1. antiparallel bilayer of H-MoTe2 in AbA CbC stacking, stacking listed bottom to top, anions in uppercase: HSE06-D3(BJ) on r2SCAN+rVV10 geometries (remark: not checked against measurements; sensitive to the layer spacing, which this method didn't relax) stacking energy relative to AbA BaB 68.24 meV per unit cell
2. bilayer of MoSSe (S-Mo-Se from the bottom) midway between AbA BaB and AbA CbC stacking, stacking listed bottom to top, anions in uppercase: r2SCAN+rVV10 (remark: not checked against measurements) stacking energy relative to AbA BaB 20.86 meV per unit cell, d_int (distance between the layers' facing atomic planes) 3.310 Å, electrostatic potential jump from the vacuum below to the vacuum above 1393.7 mV
3. bilayer of WSSe (S-W-Se from the bottom) on MoSSe (Se-Mo-S from the bottom) midway between AbA BaB and AbA CbC stacking, stacking listed bottom to top, anions in uppercase, layers strained to a common in-plane lattice constant: RPA@PBEsol on r2SCAN+rVV10 geometries (remark: not checked against measurements; sensitive to the layer spacing, which this method didn't relax) stacking energy relative to AbA BaB 16.33 meV per unit cell
4. a bilayer of MoSSe (S-Mo-Se from the bottom) on WSe2 midway between AbA BaB and AbA CbC stacking, sites lettered from the bottom, anions in capitals, strained to a common lattice: rev-vdW-DF2 (remark: not checked against measurements; sensitive to the choice of valence shells) stacking energy relative to AbA BaB 23.03 meV per unit cell, d_int (distance between the layers' facing atomic planes) 3.213 Å
5. antiparallel bilayer of WS2 with its upper layer shifted 5/12 of the cell's long diagonal from AbA AcA stacking, sites lettered from the bottom, anions in capitals, AbA BaB is at 1/3: r2SCAN+rVV10 (remark: not checked against measurements) stacking energy relative to AbA BaB 9.42 meV per unit cell, d_int (distance between the layers' facing atomic planes) 3.195 Å
6. bilayer of H-MoSTe (Te-Mo-S from the bottom) on WSe2 with its upper layer shifted 5/12 of the cell's long diagonal from AbA AcA stacking, sites lettered from the bottom, anions in capitals, strained to a common lattice, AbA BaB is at 1/3: r2SCAN+rVV10 (remark: not checked against measurements) stacking energy relative to AbA BaB 12.18 meV per unit cell, d_int (distance between the layers' facing atomic planes) 3.519 Å, electrostatic potential jump from the vacuum below to the vacuum above -1457.3 mV
7. a bilayer of H-MoSTe (Te-Mo-S from the bottom) on MoSe2 in AbA AcA stacking, sites lettered from the bottom, anions in capitals, strained to a common lattice: optB86b-vdW (remark: not checked against measurements; sensitive to the choice of valence shells) stacking energy relative to AbA BaB 80.17 meV per unit cell, d_int (distance between the layers' facing atomic planes) 3.926 Å
8. 60°-aligned MoS2 (bottom)/WS2 (top) heterobilayer with stacking order AbA-CbC, stacking listed bottom to top, anions in uppercase, layers strained to a common in-plane lattice constant: optB86b-vdW (remark: not checked against measurements; sensitive to the choice of valence shells) stacking energy relative to AbA BaB 16.67 meV per unit cell, d_int (distance between the layers' facing atomic planes) 3.133 Å
9. bilayer of WSSe (S-W-Se from the bottom) in AbA AcA stacking, stacking listed bottom to top, anions in uppercase: DFT-LDA (remark: not checked against measurements) stacking energy relative to AbA BaB 69.58 meV per unit cell, d_int (distance between the layers' facing atomic planes) 3.686 Å, electrostatic potential jump from the vacuum below to the vacuum above 1345.2 mV
10. bilayer of H-WSTe (Te-W-S from the bottom) on WSe2 with its upper layer shifted 1/6 of the cell's long diagonal from AbA AcA stacking, sites lettered from the bottom, anions in capitals, strained to a common lattice, AbA BaB is at 1/3: r2SCAN+rVV10 (remark: not checked against measurements) stacking energy relative to AbA BaB 49.13 meV per unit cell, d_int (distance between the layers' facing atomic planes) 3.783 Å, electrostatic potential jump from the vacuum below to the vacuum above -1398.5 mV
11. antiparallel bilayer of MoS2 in AbA AcA stacking, stacking listed bottom to top, anions in uppercase: HSE06-D3(BJ) on r2SCAN+rVV10 geometries (remark: not checked against measurements; sensitive to the layer spacing, which this method didn't relax) stacking energy relative to AbA BaB 110.69 meV per unit cell
12. bilayer of WSSe (S-W-Se from the bottom) on WSe2 in AbA AcA stacking, stacking listed bottom to top, anions in uppercase, layers strained to a common in-plane lattice constant: r2SCAN+rVV10 (remark: not checked against measurements) stacking energy relative to AbA BaB 71.40 meV per unit cell, d_int (distance between the layers' facing atomic planes) 3.769 Å, electrostatic potential jump from the vacuum below to the vacuum above 670.4 mV
13. antiparallel bilayer of MoSe2 on WSe2 in AbA AcA stacking, stacking listed bottom to top, anions in uppercase, layers strained to a common in-plane lattice constant: r2SCAN+rVV10 (remark: not checked against measurements) stacking energy relative to AbA BaB 72.65 meV per unit cell, d_int (distance between the layers' facing atomic planes) 3.854 Å, electrostatic potential jump from the vacuum below to the vacuum above -16.8 mV
14. a bilayer of MoSSe (Se-Mo-S from the bottom) on MoSe2 in AbA CbC stacking, sites lettered from the bottom, anions in capitals, strained to a common lattice: r2SCAN+rVV10 (remark: not checked against measurements) stacking energy relative to AbA BaB 22.05 meV per unit cell, d_int (distance between the layers' facing atomic planes) 3.380 Å, electrostatic potential jump from the vacuum below to the vacuum above -723.9 mV, interlayer C-mode frequency (rigid-layer approximation) 11.9 cm^-1, interlayer breathing mode frequency in the rigid-layer approximation 27.8 cm^-1, sheet density of electrons donated by the lower layer to the upper layer -0.21 ×10¹² cm⁻²
15. antiparallel bilayer of H-WTe2 on H-MoTe2 in AbA CbC stacking, stacking listed bottom to top, anions in uppercase, layers strained to a common in-plane lattice constant: r2SCAN+rVV10 (remark: not checked against measurements) stacking energy relative to AbA BaB 38.42 meV per unit cell, d_int (distance between the layers' facing atomic planes) 3.733 Å, electrostatic potential jump from the vacuum below to the vacuum above 34.4 mV, interlayer C-mode frequency (rigid-layer approximation) 8.3 cm^-1, interlayer breathing mode frequency in the rigid-layer approximation 20.2 cm^-1, sheet density of electrons donated by the lower layer to the upper layer -0.97 ×10¹² cm⁻²
16. antiparallel bilayer of WSe2 in AbA CbC stacking, stacking listed bottom to top, anions in uppercase: HSE06-D3(BJ) on r2SCAN+rVV10 geometries (remark: not checked against measurements; sensitive to the layer spacing, which this method didn't relax) stacking energy relative to AbA BaB 37.67 meV per unit cell